Calculations on gaseous Cr(CO)4(N2)⁻ (doublet, anion of: tetracarbonyl(dinitrogen)chromium) with ωB97X-D3(BJ) yield a shortest Cr-C distance (center to ligand) of 1.808 Å, a longest Cr-C distance (center to ligand) of 1.878 Å, a Cr-N distance (center to ligand) of 1.951 Å, a smallest C-Cr-C angle of 87 degrees, a largest C-Cr-C angle of 170 degrees and a smallest C-Cr-N angle of 92 degrees.